{"formula": "monoclinic hafnium(IV) oxide", "case": "nearest-neighbor C_{O}–Vac_{O} pair, charge -2, on the O site with 4 Hf at 2.14 to 2.25 Å, atom: O with 3 Hf at 1.99 to 2.16 Å, 2.6 Å from the defect", "xc": "r2SCAN ΔSCF", "remark": "such values missed their lab check", "O 1s core-level shift relative to the same site in the perfect crystal [eV]": -0.81, "ΔE_B(O 1s) relative to the perfect-crystal O site average [eV]": -1.05, "O 1s initial-state CLS vs. the equivalent site in defect-free bulk [eV]": -0.70, "screening contribution to the O 1s binding-energy shift with respect to the corresponding site in the pristine crystal [eV]": -0.11}
{"formula": "clean Ir(111) surface", "case": "O atom (bonded to C, and to Ir of the surface; accepting an H bond from O) of intact adsorbed acetylacetone (enol), coverage 0.98 per nm²", "xc": "RPBE ΔSCF on r2SCAN+rVV10 geometries", "remark": "not checked against measurements", "core-level O 1s binding-energy shift (relative to O bonded to C in gaseous Hacac, after adding the adsorbate-free surface's work function) [eV]": -1.38}
{"formula": "alpha-quartz SiO2", "sg": "P3221", "case": "Al on Si's site next to C on Si's site, charge -1, atom: O with 1 C at 1.32 Å and 1 Al at 1.77 Å, 1.3 Å from the defect", "xc": "r2SCAN ΔSCF", "remark": "such values missed their lab check", "O 1s core-electron binding energy shift (ΔCEBE) relative to the pristine lattice [eV]": -1.46, "initial-state O 1s binding-energy shift with respect to the pristine crystal [eV]": -1.40, "final-state contribution to the O 1s core-level shift relative to the perfect crystal [eV]": -0.06}
{"formula": "a-InGaZnO (In:Ga:Zn = 1:1:4)", "case": "O atom (neighbours Ga at 1.83 Å (which has 4 O), Zn at 1.92 Å (4 O), Zn at 1.98 Å (4 O)), defect-free, quenched sample 2", "xc": "r2SCAN ΔSCF", "remark": "not checked against measurements; a learned potential made the glass", "O 1s BE shift vs. mean O BE of the defect-free film [eV]": -0.05}
{"formula": "a-InGaZnO (In:Ga:Zn = 1:3:2)", "case": "O atom (neighbours Ga at 1.93 Å (which has 4 O), Ga at 1.96 Å (4 O), Ga at 1.99 Å (4 O), In at 2.44 Å (4 O); 2.37 Å from the defect) at an O vacancy holding two H (charge 0; as two H on metals; the missing O was bonded to 2 In and 1 Ga; nearest metals In at 1.8 Å, Ga at 1.8 Å, In at 2.3 Å, Ga at 3.1 Å and Ga at 3.2 Å)", "xc": "HSE06 ΔSCF on r2SCAN geometries", "remark": "not checked against measurements; a learned potential made the glass", "O 1s BE shift vs. mean O BE of the defect-free film [eV]": 0.42}
{"formula": "amorphous In2O3", "case": "O atom (neighbours In at 2.04 Å (which has 5 O), In at 2.14 Å (5 O), In at 2.18 Å (5 O), In at 2.19 Å (6 O); 3.24 Å from the defect) at an O vacancy holding one H (charge +1; as H on metal; the missing O was bonded to 3 In; nearest metals In at 2.0 Å, In at 2.2 Å, In at 2.5 Å, In at 3.2 Å and In at 3.7 Å)", "xc": "r2SCAN ΔSCF", "remark": "not checked against measurements; a learned potential made the glass; without the cell's charged background, about 0.2 eV higher per unit of positive charge", "O 1s BE shift vs. mean O BE of the defect-free film [eV]": 0.43}
{"formula": "amorphous In-Ga-Zn oxide (In:Ga:Zn = 2:1:2)", "case": "O atom (neighbours Zn at 1.97 Å (which has 4 O), In at 2.13 Å (6 O), Zn at 2.13 Å (4 O), In at 2.15 Å (5 O); 2.89 Å from the defect) at an O vacancy (charge +2; the missing O was bonded to 2 Ga and 1 Zn; nearest metals Zn at 2.1 Å, Ga at 2.3 Å, Ga at 2.8 Å, Zn at 3.1 Å and In at 3.1 Å)", "xc": "LAK ΔSCF on r2SCAN geometries", "remark": "not checked against measurements; a learned potential made the glass; without the cell's charged background, about 0.2 eV higher per unit of positive charge", "O 1s BE shift vs. mean O BE of the defect-free film [eV]": -0.40}
{"formula": "elemental silicon-I", "case": "nearest-neighbor As_{Si}–O_{i} pair, charge +1, atom: O with 2 Si at 1.60 to 1.63 Å, part of the defect", "xc": "HSE06 ΔSCF on r2SCAN geometries", "remark": "such values missed their lab check; one k-point can split like atoms by about 0.3 eV", "O 1s binding energy minus that of interstitial oxygen in charge state 0 [eV]": 0.51}
{"formula": "a-InGaZnO (In:Ga:Zn = 3:1:2)", "case": "O atom (neighbours Zn at 1.98 Å (which has 4 O), Ga at 2.01 Å (5 O), In at 2.14 Å (5 O), In at 2.37 Å (4 O); 2.31 Å from the defect) at an O vacancy holding one H (charge -1; as H on metal; the missing O was bonded to 2 In and 2 Zn; nearest metals In at 1.3 Å, In at 1.7 Å, In at 2.8 Å, Zn at 3.8 Å and Ga at 3.8 Å)", "xc": "r2SCAN ΔSCF", "remark": "not checked against measurements; a learned potential made the glass; metals trap two of the electrons, and in HSE06 such forms are almost never as stable as charge +1; without the cell's charged background, about 0.2 eV higher per unit of positive charge", "O 1s BE shift vs. mean O BE of the defect-free film [eV]": -0.86}
{"formula": "SiO2/Si0.5Ge0.5(001) with the substrate at its relaxed lattice constant", "case": "O atom (bonded to 2 Si at 1.63 to 1.67 Å with an angle of 117°; 3.1 Å from the defect's centre; 0.4 Å into the amorphous SiO2 from the interface) at a Ge dangling bond (backed by two Si and one Ge) (charge +1; 1.7 Å into the Si0.5Ge0.5 from the interface) in a stack", "xc": "PBEsol ΔSCF on HSE06 geometries", "remark": "atoms' shifts narrowly missed their lab check; one small model of the interface; the alloy is an ordered stand-in; a final state kept from drawing electrons into an empty level", "change in the same atom's O 1s binding energy on introducing the defect [eV]": 0.38, "O 1s binding-energy shift excluding final-state screening, vs. the same atom with no defect [eV]": 0.48, "core-hole screening contribution to the O 1s shift with respect to the same atom in the absence of the defect [eV]": -0.10}
{"formula": "TiN(001)/m-HfO2(010)/TiN(001) stack with 3.7 extra O atoms per nm²", "case": "O atom (bonded to 3 Hf at 2.02 to 2.16 Å; 2.7 Å from the defect's centre; 4.4 Å into the monoclinic HfO2(010) from the electrode's outer plane) at C on O's site (2.2 Å into the monoclinic HfO2(010) from the electrode's outer plane) in a stack", "xc": "r2SCAN ΔSCF", "remark": "atoms' shifts narrowly missed their lab check; one small model of the interface", "change in the same atom's O 1s binding energy on introducing the defect [eV]": -0.38}
{"formula": "amorphous InGaZnO4", "case": "O atom (neighbours Ga at 1.85 Å (which has 4 O), Ga at 1.87 Å (3 O), Zn at 2.03 Å (4 O); 2.32 Å from the defect) at an O vacancy holding one H (charge -1; as H on metal; the missing O was bonded to 1 In, 1 Ga and 2 Zn; nearest metals Zn at 1.9 Å, Zn at 2.1 Å, In at 2.7 Å, Ga at 2.7 Å and Zn at 3.1 Å)", "xc": "LAK ΔSCF on r2SCAN geometries", "remark": "not checked against measurements; a learned potential made the glass; metals trap two of the electrons, and in HSE06 such forms are almost never as stable as charge +1; without the cell's charged background, about 0.2 eV higher per unit of positive charge", "O 1s BE shift vs. mean O BE of the defect-free film [eV]": -0.23}
{"formula": "amorphous Ga-Zn oxide (Ga:Zn = 2:1)", "case": "O atom (neighbours Ga at 1.87 Å (which has 4 O), Zn at 2.00 Å (5 O), Zn at 2.00 Å (3 O), Ga at 2.33 Å (5 O); H at 2.22 Å; 2.22 Å from the defect) at an O vacancy holding one H (charge -1; as H on metal; the missing O was bonded to 2 Ga and 1 Zn; nearest metals Ga at 1.3 Å, Ga at 2.0 Å, Zn at 2.1 Å, Ga at 3.1 Å and Ga at 3.3 Å)", "xc": "LAK ΔSCF on r2SCAN geometries", "remark": "not checked against measurements; a learned potential made the glass; metals trap two of the electrons, and in HSE06 such forms are almost never as stable as charge +1; without the cell's charged background, about 0.2 eV higher per unit of positive charge", "O 1s BE shift vs. mean O BE of the defect-free film [eV]": -0.47}
{"formula": "clean Ta(110) surface", "case": "O atom (in C8H10O2Ru; bonded to C, and to 3 Ta of the surface; one of 2 alike) of the adsorbed product of the step Ru(dmbd)(CO)3 → Ru(dmbd)(CO)2* + CO* (dmbd = 2,3-dimethylbutadiene), coverage 0.81 per nm²", "xc": "RPBE ΔSCF on r2SCAN+rVV10 geometries", "remark": "not checked against measurements; the product may have lower forms", "ΔBE(O 1s) vs. O bonded to C in Ru(dmbd)(CO)3(g) (adsorbate-free surface work function added) [eV]": -2.17}
{"formula": "Al-doped HfO2/SiO2 bilayer on the Si(001) substrate", "case": "O atom (bonded to 2 Si at 1.62 to 1.65 Å with an angle of 140°; 3.3 Å from the defect's centre; 1.0 Å into the amorphous SiO2 from the Si/SiO2 interface at the channel's lower face) at a Si dangling bond (backed by three Si) (charge 0; spin moment 1 μB; 0.7 Å into the Si from the Si/SiO2 interface at the channel's lower face) in a stack", "xc": "r2SCAN ΔSCF on HSE06 geometries", "remark": "atoms' shifts narrowly missed their lab check; one small model of the interface; the mean of any spin-split line", "change in the same atom's O 1s binding energy on introducing the defect [eV]": -0.03}
{"formula": "heterostructure of Al2O3 on 4H-SiC with (0001) substrate orientation", "case": "O atom (bonded to 1 Si at 1.67 Å and 2 Al at 1.93 to 2.08 Å; 0.8 Å into the amorphous Al2O3 from the interface at the Si face (0001) of 4H-SiC) in a stack", "xc": "r2SCAN ΔSCF on HSE06 geometries", "remark": "atoms' shifts narrowly missed their lab check; one small model of the interface", "ΔBE(O 1s) vs. the amorphous Al2O3 interior mean [eV]": -0.54}
{"formula": "amorphous Ga2O3", "case": "O atom (of a hydroxyl; neighbours Ga at 1.93 Å (which has 5 O), Ga at 1.96 Å (5 O); H at 0.981 Å; 0.98 Å from the defect) at interstitial H (charge -1; as a hydroxyl; nearest metals Ga at 2.4 Å, Ga at 2.5 Å, Ga at 2.5 Å, Ga at 2.6 Å and Ga at 2.7 Å)", "xc": "r2SCAN ΔSCF", "remark": "a learned potential made the glass; metals trap two of the electrons, and in HSE06 such forms are almost never as stable as charge +1; includes a lasting rearrangement of the glass; without the cell's charged background, about 0.2 eV higher per unit of positive charge", "O 1s BE shift vs. mean O BE of the defect-free film [eV]": 0.21}
{"formula": "a-InGaZnO (In:Ga:Zn = 5:1:6)", "case": "O atom (of a hydroxyl; neighbours In at 2.15 Å (which has 6 O), In at 2.19 Å (6 O), In at 2.37 Å (5 O); H at 0.971 Å; 0.97 Å from the defect) at interstitial H (charge +1; as a hydroxyl; nearest metals In at 2.6 Å, In at 2.6 Å, In at 2.7 Å, In at 2.8 Å and Zn at 3.5 Å)", "xc": "r2SCAN ΔSCF", "remark": "a learned potential made the glass; includes a lasting rearrangement of the glass; without the cell's charged background, about 0.2 eV higher per unit of positive charge", "O 1s BE shift vs. mean O BE of the defect-free film [eV]": 1.81}
{"formula": "ordered Hf0.5Zr0.5O2", "sg": "Pc, #7", "case": "Rh_{Hf} center, polar orthorhombic phase, Hf and Zr in alternate (001) planes, charge -3, atom: O with 1 Rh at 2.07 Å, 1 Hf at 2.08 Å and 2 Zr at 2.10 to 2.26 Å, 2.1 Å from the defect", "xc": "r2SCAN ΔSCF", "remark": "such values missed their lab check", "O 1s core-level shift relative to the same site in the perfect crystal [eV]": -0.54, "ΔE_B(O 1s) relative to the perfect-crystal O site average [eV]": -0.31, "O 1s initial-state CLS vs. the equivalent site in defect-free bulk [eV]": -0.39, "screening contribution to the O 1s binding-energy shift with respect to the corresponding site in the pristine crystal [eV]": -0.15}
{"formula": "ZrSiO4", "sg": "I41/amd", "case": "P on Si's site, charge +1, atom: O with 1 P at 1.54 Å and 2 Zr at 2.23 to 2.36 Å, 1.5 Å from the defect", "xc": "PBEsol ΔSCF on r2SCAN geometries", "remark": "such values missed their lab check", "O 1s core-electron binding energy shift (ΔCEBE) relative to the pristine lattice [eV]": 1.29}
{"formula": "a-InGaZnO (In:Ga:Zn = 2:2:1)", "case": "O atom (neighbours Ga at 1.85 Å (which has 4 O), Ga at 1.96 Å (5 O), In at 2.09 Å (6 O)), defect-free, quenched sample 6", "xc": "r2SCAN ΔSCF", "remark": "not checked against measurements; a learned potential made the glass", "O 1s BE shift vs. mean O BE of the defect-free film [eV]": -0.05}
{"formula": "non-crystalline Ga-Zn oxide of metal composition Ga:Zn = 1:2", "case": "O atom (of a hydroxyl; neighbours Zn at 1.98 Å (which has 3 O), Zn at 2.05 Å (5 O), Ga at 2.26 Å (4 O); H at 1.033 Å; 1.03 Å from the defect) at interstitial H (charge -1; as a hydroxyl; nearest metals Zn at 2.3 Å, Zn at 2.4 Å, Ga at 2.6 Å, Ga at 2.6 Å and Ga at 2.9 Å)", "xc": "r2SCAN ΔSCF", "remark": "a learned potential made the glass; metals trap two of the electrons, and in HSE06 such forms are almost never as stable as charge +1; without the cell's charged background, about 0.2 eV higher per unit of positive charge", "O 1s BE shift vs. mean O BE of the defect-free film [eV]": 0.02}
{"formula": "amorphous In-Ga oxide (In:Ga = 3:1)", "case": "O atom (neighbours Ga at 1.81 Å (which has 4 O), In at 2.12 Å (5 O), In at 2.16 Å (5 O); 3.39 Å from the defect) at an O vacancy (charge 0; the missing O was bonded to 4 In; nearest metals In at 1.9 Å, In at 2.1 Å, In at 2.3 Å, In at 3.0 Å and Ga at 3.2 Å)", "xc": "HSE06 ΔSCF on r2SCAN geometries", "remark": "not checked against measurements; a learned potential made the glass; it may ionize in a larger cell", "O 1s BE shift vs. mean O BE of the defect-free film [eV]": -0.34}
{"formula": "a-InGaZnO (In:Ga:Zn = 10:1:1)", "case": "O atom (neighbours Zn at 1.99 Å (which has 4 O), Zn at 2.07 Å (5 O), In at 2.13 Å (4 O), In at 2.16 Å (4 O); 2.43 Å from the defect) at an O vacancy (charge 0; the missing O was bonded to 4 In; nearest metals In at 2.0 Å, In at 2.0 Å, In at 2.5 Å, In at 3.0 Å and Zn at 3.4 Å)", "xc": "r2SCAN ΔSCF", "remark": "not checked against measurements; a learned potential made the glass; it may ionize in a larger cell", "O 1s BE shift vs. mean O BE of the defect-free film [eV]": 0.29}
{"formula": "non-crystalline In-Zn oxide of metal composition In:Zn = 1:1", "case": "O atom (neighbours In at 2.09 Å (which has 5 O), In at 2.19 Å (6 O), In at 2.28 Å (6 O), In at 2.34 Å (5 O); 2.37 Å from the defect) at an O vacancy (charge +2; the missing O was bonded to 3 In and 1 Zn; nearest metals Zn at 2.1 Å, In at 2.2 Å, In at 2.5 Å, In at 2.7 Å and Zn at 3.4 Å)", "xc": "r2SCAN ΔSCF", "remark": "not checked against measurements; a learned potential made the glass; without the cell's charged background, about 0.2 eV higher per unit of positive charge", "O 1s BE shift vs. mean O BE of the defect-free film [eV]": 0.24}
{"formula": "magnesium monoxide", "sg": "Fm-3m, #225", "case": "B_{Mg} center, charge +1, atom: O with 1 B at 1.41 Å and 4 Mg at 2.17 to 2.25 Å, 1.4 Å from the defect", "xc": "PBEsol ΔSCF on r2SCAN geometries", "remark": "such values missed their lab check", "O 1s core-electron binding energy shift (ΔCEBE) relative to the pristine lattice [eV]": 2.23}
{"formula": "non-crystalline In-Zn oxide of metal composition In:Zn = 2:1", "case": "O atom (neighbours In at 2.09 Å (which has 4 O), In at 2.18 Å (5 O), In at 2.21 Å (6 O), In at 2.26 Å (5 O); 2.44 Å from the defect) at an O vacancy holding one H (charge +1; as H on metal; the missing O was bonded to 4 In; nearest metals In at 2.1 Å, In at 2.2 Å, In at 2.6 Å, In at 3.0 Å and In at 3.5 Å)", "xc": "r2SCAN ΔSCF", "remark": "not checked against measurements; a learned potential made the glass; without the cell's charged background, about 0.2 eV higher per unit of positive charge", "O 1s BE shift vs. mean O BE of the defect-free film [eV]": 0.57}
{"formula": "non-crystalline In-Ga oxide of metal composition In:Ga = 1:1", "case": "O atom (of those within 4 Å) whose 1s level changes most at an O vacancy holding one H (charge +1)", "xc": "LAK ΔSCF on r2SCAN geometries", "remark": "not checked against measurements; a learned potential made the glass; without the cell's charged background, about 0.2 eV higher per unit of positive charge; some sites include a lasting rearrangement of the glass", "mean O 1s binding energy of 12 sites minus that of all O atoms in the defect-free film [eV]": 0.05, "O 1s core-level binding energy shift relative to the O average in the defect-free film (minimum over 12 sites) [eV]": -0.32, "maximum ΔE_B(O 1s) over 12 sites, referenced to the mean for O in the defect-free film [eV]": 0.59}
{"formula": "clean Cu(111) surface", "case": "O atom (in C5CrO5; bonded to C; one of 5 alike) of reacted Cr(CO)6 (split into C5CrO5 (on Cu) and CO (on Cu)), coverage 1.14 per nm²", "xc": "PBEsol ΔSCF on r2SCAN+rVV10 geometries", "remark": "not checked against measurements; other products may be lower", "ΔE_B(O 1s) relative to C-bonded O in Cr(CO)6 gas with the surface's pre-adsorption work function added [eV]": -2.79}
{"formula": "amorphous HfO2/amorphous InGaZn4O7 heterostructure", "case": "O atom (bonded to 3 Hf at 1.95 to 2.24 Å; 5.6 Å into the amorphous HfO2 from the interface) in a stack", "xc": "HSE06 ΔSCF", "remark": "atoms' shifts narrowly missed their lab check; one small model of the interface; includes this model's interface dipole", "ΔBE(O 1s) vs. the amorphous InGaZn4O7 interior mean [eV]": -0.23}
{"formula": "a-InGaZnO (In:Ga:Zn = 5:1:3)", "case": "O atom (neighbours Ga at 1.82 Å (which has 4 O), In at 2.19 Å (6 O), In at 2.21 Å (6 O); 2.72 Å from the defect) at an O vacancy holding one H (charge +1; as H on metal; the missing O was bonded to 2 In and 1 Zn; nearest metals In at 2.1 Å, In at 2.1 Å, Zn at 2.2 Å, In at 3.2 Å and Zn at 3.2 Å)", "xc": "LAK ΔSCF on r2SCAN geometries", "remark": "not checked against measurements; a learned potential made the glass; without the cell's charged background, about 0.2 eV higher per unit of positive charge", "O 1s BE shift vs. mean O BE of the defect-free film [eV]": 0.23}
{"formula": "Ru(0001) with a quarter monolayer of atomic oxygen adsorbed at hcp hollows in a (2×2) arrangement", "case": "O atom (in OH; bonded to H, and to 2 Ru of the surface) of the adsorbed product of the step H2O → OH* + H* (H2O dissociates at a bond to H), coverage 0.99 per nm²", "xc": "PBEsol ΔSCF on r2SCAN+rVV10 geometries", "remark": "not checked against measurements; the product may have lower forms", "oxygen 1s core-electron binding energy shift (ΔCEBE) from O bonded to 2 H in gaseous H2O, after addition of the work function of the surface without adsorbate [eV]": -3.62}